DFT results

Q: What does PBEsol on rescaled r2SCAN geometries give for the O interstitial (Oᵢ) in Mo1 N1 (space group Pnma) (O on the N site with the host atom pushed off it, p(O₂) = 1 bar, assuming no compound formation) (remark: not checked against measurements; the defect's cell may have distorted, which slightly raises its energy; the lowest interstitial has a host atom off its site, which may take a high barrier to reach; in the undisturbed crystal it would dissolve less, bind to vacancies much more strongly and perhaps move faster)?
A: The log10 of the solubility in O atoms per host atom (100 °C) is -21.5, the log10 of the solubility in O atoms per host atom (400 °C) is -13.9 and the log10 of the solubility in O atoms per host atom (800 °C) is -10.3.

Q: What does optB88-vdW on rev-vdW-DF2 geometries give for an ordered monolayer of the carboxylic acid C12H25NO2 (R-COOH → RCOO* + ½ H2, R = 11-aminoundecyl) on unmodified RuAl (110) surface (remark: not checked against measurements; r2SCAN+rVV10's magnetism here may be an artefact; a small difference, which magnifies errors)?
A: The reaction energy per added molecule (on going from 3.19 to 3.99 per nm², negative if favourable) is -3.5 eV and the reaction energy per added molecule (on going from 3.99 to 5.32 per nm², negative if favourable) is -3.1 eV.

Q: What does ωB97X-D3(BJ) give for an intermediate of the gas-phase ligand exchange Ti(CH3)2Cp2 + AlH3 → TiH(CH3)2Cp + AlH2Cp (singlet, with both the old and the new bonds)?
A: The Ti-C distance (bond that the reaction breaks) is 2.40 Å, the Ti-C Mayer bond order (bond that the reaction breaks) is 0.67, the Al-H distance (bond that the reaction breaks) is 1.63 Å, the Al-H Mayer bond order (bond that the reaction breaks) is 0.51, the Ti-H distance (bond that the reaction forms) is 1.83 Å and the Ti-H Mayer bond order (bond that the reaction forms) is 0.44.

Q: What does RPBE on r2SCAN+rVV10 geometries give for (001)-oriented polar orthorhombic HfO₂ (space group Pca2_1) between short-circuited (110)-oriented tungsten electrodes (8 cation planes thick, bcc W strained to fit the film, abrupt single-domain model, polarization counted from cubic fluorite, with 1/2 O added for each outermost cation at its top interface, at the top electrode) (remark: the same calculation in r2SCAN+rVV10 missed its lab check; includes any change in the interface's bonding)?
A: The change in the electron barrier on polarization switching (pointing away from the electrode minus toward it) is -0.14 eV.

Task: estimate the PBEsol on HSE06 geometries result for Ga on Si's site next to interstitial Cu in alpha-quartz SiO2 (space group P3221) (charge +1, spin 1/2, about C1 symmetry, nucleus: O with 2 Si at 1.68 Å and 1 Cu at 1.93 Å, 1.93 Å from the atom with the most spin).
Answer: isotropic ¹⁷O hyperfine coupling a -22.3 MHz, axial ¹⁷O hyperfine coupling b (A∥ = a + 2b) -8.51 MHz, quadrupole coupling eQVzz/h of ¹⁷O 5.17 MHz and net spin on the atom (in its Voronoi cell) 0.048 electrons

Task: estimate the HSE06 on r2SCAN geometries result for an O atom (neighbours Ga at 1.85 Å (which has 4 O), In at 2.09 Å (5 O), In at 2.21 Å (5 O); 2.16 Å from the defect) at an O vacancy (charge +1; the missing O was bonded to 1 In and 2 Ga; nearest metals Ga at 1.8 Å, In at 2.0 Å, Ga at 2.2 Å, Zn at 3.0 Å and In at 3.2 Å) in amorphous 2:3:1 indium-gallium-zinc oxide (remark: not checked against measurements; a learned potential made the glass; this form is never the stable one in HSE06).
Answer: isotropic ¹⁷O hyperfine coupling -54.7 MHz, principal ¹⁷O hyperfine value (smallest in size) -42.7 MHz, principal ¹⁷O hyperfine value (middle in size) -42.9 MHz and principal ¹⁷O hyperfine value (largest in size) -78.4 MHz

Task: estimate the LAK ΔSCF on r2SCAN geometries result for an O atom (neighbours Zn at 1.96 Å (which has 4 O), Zn at 1.96 Å (4 O), Zn at 2.00 Å (4 O), Zn at 2.08 Å (5 O)) in amorphous In-Zn oxide (In:Zn = 1:5) (defect-free, quenched sample 5) (remark: not checked against measurements; a learned potential made the glass).
Answer: core-level O 1s binding-energy shift (relative to its element's mean in the defect-free film) -0.13 eV

Q: What does r2SCAN+rVV10 give for HfCp(NMe2)3 adsorbed on bare CoSi2(111), ending in a Si-Co-Si trilayer (coverage 0.91 × 10¹⁴ cm⁻², molecular state) (remark: partly dissociated, with a bond stretched by over 18%)?
A: The deformation energy of the surface is 0.23 eV and the interaction energy of the deformed adsorbate and surface is -7.03 eV.

Q: What does HSE06 on r2SCAN geometries give for a Zn atom (bonded to 4 O; 3.14 Å from the defect) at interstitial H (charge -1; as a hydroxyl; nearest metals Ga at 2.5 Å, Zn at 2.5 Å, In at 3.0 Å, In at 3.0 Å and Ga at 3.0 Å) in amorphous In-Ga-Zn oxide (In:Ga:Zn = 1:3:6) (remark: such values missed their lab check; a learned potential made the glass; it may ionize in a larger cell; metals trap two of the electrons, and in HSE06 such forms are almost never as stable as charge +1)?
A: The quadrupole coupling C_Q of ⁶⁷Zn is 13.1 MHz.

Q: What does r2SCAN molecular dynamics give for a recoiling O atom in InGaZnO4 (layered, Ga/Zn-ordered structure, axes b < a < c, bonded to 2 Ga and 2 Zn, 182-atom cell at 0 K, kicked along [-0.03 -1 -0.16], 44° from pointing at a bonded neighbour, on a line that passes 0.7 Å from the Ga atom 3.9 Å ahead)?
A: The farthest excursion of the struck atom (after a recoil of 11.9 eV) is 2.15 Å and the farthest excursion of the struck atom (after a recoil of 14.3 eV) is 2.62 Å.

Q: What does PBEsol on rescaled r2SCAN geometries give for P trapped at a vacancy in Pt (space group Fm-3m) (P next to 8 Pt) (remark: not checked against measurements; run without spin, though r2SCAN would give the crystal moments)?
A: The binding energy of interstitial P to the vacancy (positive if they attract, without zero-point energy) is 1.74 eV and the binding energy of interstitial P to the vacancy (positive if they attract, with zero-point energy from r2SCAN) is 1.78 eV.

Q: What does r2SCAN ΔSCF give for C on P's site next to a vacancy of P in zinc-blende InP (space group F-43m) (charge 0, atom: In with 1 C at 2.18 Å and 2 P at 2.55 to 2.56 Å, 2.2 Å from the defect) (remark: such values missed their lab check, which had only other elements; one k-point can split like atoms by about 0.3 eV)?
A: The core-level In 3d binding-energy shift (relative to the perfect crystal) is 0.25 eV, the initial-state part of the In 3d shift (relative to the perfect crystal) is 0.26 eV and the final-state (screening) part of the In 3d shift (relative to the perfect crystal) is -0.01 eV.

Q: What does r2SCAN ΔSCF give for the Y-vacancy pair (YCa–VCa) in Ca1 F2 (space group Fm-3m) (charge -1, atom: F with 3 Ca at 2.25 Å, 2.6 Å from the defect) (remark: such values missed their lab check, which had only other elements)?
A: The core-level F 1s binding-energy shift (relative to the perfect crystal) is -1.22 eV, the initial-state part of the F 1s shift (relative to the perfect crystal) is -1.26 eV and the final-state (screening) part of the F 1s shift (relative to the perfect crystal) is 0.04 eV.

Q: What does transition-state theory on RPBE//r2SCAN+rVV10 give for the reaction Si2Cl6 → SiCl3* + SiCl3* (dissociative adsorption; SiCl3 = trichlorosilyl) on bare TiO₂(101) in the anatase structure (1.16 nm² surface cell) (remark: r2SCAN+rVV10 missed its lab check on barriers)?
A: The log10 of the rate of crossing the barrier in s⁻¹ (from the gas at 1 Torr, per free site, 100 °C) is -33.2, the log10 of the rate of crossing the barrier in s⁻¹ (from the gas at 1 Torr, per free site, 200 °C) is -26.4, the log10 of the rate of crossing the barrier in s⁻¹ (from the gas at 1 Torr, per free site, 300 °C) is -21.8 and the log10 of the rate of crossing the barrier in s⁻¹ (from the gas at 1 Torr, per free site, 400 °C) is -18.6.

Q: What does r2SCAN+rVV10 give for a zero-bias junction of w-Al₀.₆₇Sc₀.₃₃N(0001) with Ti-terminated TiN(111) on both sides (8 cation planes thick, ordered alloy with zigzag chains of the rarer cation, rock-salt TiN strained to fit the film, abrupt single-domain model, with 1 N removed and 1 O added for each outermost cation at its top interface, at the top electrode) (remark: this method missed its lab check; the electrode is strained by up to 5.6%; a band edge is near the Fermi level in r2SCAN+rVV10, so carriers may spill into the film; includes any change in the interface's bonding)?
A: The change in the electron barrier on polarization switching (pointing away from the electrode minus toward it) is 1.03 eV and the effective screening length is 0.043 Å.

Task: estimate the LAK on r2SCAN geometries result for an O atom (bonded to 3 In and 1 Ga at 1.93 to 2.24 Å) in amorphous 4:1:1 indium-gallium-zinc oxide (melt-quench model no. 5, without defects) (remark: such values missed their lab check; a learned potential made the glass; the sign means little, as η is near 1).
Answer: quadrupole coupling C_Q of ¹⁷O 1.77 MHz